Calculated properties

r²SCAN+rVV10 gives BiBa3N2 (space group Cmcm) a magnitude of the N spin magnetic moment with spin-orbit coupling of 0.20 Bohr magnetons.
r2SCAN predicts that ZnCo2HfY (space group Imm2) has a magnitude of the Co spin magnetic moment with spin-orbit coupling of 0.94 Bohr magnetons.
r2SCAN predicts that FeMnTaHf (space group P4mm) has a magnitude of the Fe spin magnetic moment with spin-orbit coupling of 1.02 Bohr magnetons.
r2SCAN predicts that CoFeW (space group Imma) has a magnitude of the Fe spin magnetic moment with spin-orbit coupling of 2.53 Bohr magnetons, a magnitude of the Co spin magnetic moment with spin-orbit coupling of 1.67 Bohr magnetons and a total spin mag. moment incl. SO coupling of 4.04 μB per formula unit.
r2SCAN gives PtMgSr2O6 (space group Fm-3m) a magnitude of the Pt spin magnetic moment with spin-orbit coupling of 0.33 Bohr magnetons.
r²SCAN+rVV10 predicts that BiNpBr6 (space group C2/m) has a magnitude of the Np spin magnetic moment with spin-orbit coupling of 3.57 Bohr magnetons and a total spin mag. moment incl. SO coupling of 3.85 μB per formula unit.
r2SCAN gives Np3GaNa3S8 (space group R-3m) a magnitude of the Np spin magnetic moment with spin-orbit coupling of 3.25 Bohr magnetons and a total spin mag. moment incl. SO coupling of 10.60 μB per formula unit.
r²SCAN+U+rVV10 predicts that WCs2OCl5 (space group I4mm) has a magnitude of the W spin magnetic moment with spin-orbit coupling of 0.32 Bohr magnetons.
r2SCAN gives AuCoV4C2 (space group P-6m2) a magnitude of the Co spin magnetic moment with spin-orbit coupling of 1.74 Bohr magnetons.
r2SCAN gives AmNaCs2F6 (space group Fm-3m) a magnitude of the Am spin magnetic moment with spin-orbit coupling of 5.19 Bohr magnetons and a total spin mag. moment incl. SO coupling of 5.83 μB per formula unit.
r²SCAN+U gives In3Hg2CeBr6 (space group C2/m) a magnitude of the Ce spin magnetic moment with spin-orbit coupling of 1.00 Bohr magnetons and a total spin mag. moment incl. SO coupling of 0.99 μB per formula unit.
r²SCAN+U predicts that BaNpMoO6 (space group C2) has a magnitude of the Np spin magnetic moment with spin-orbit coupling of 1.19 Bohr magnetons, a magnitude of the Mo spin magnetic moment with spin-orbit coupling of 0.95 Bohr magnetons and a total spin mag. moment incl. SO coupling of 2.92 μB per formula unit.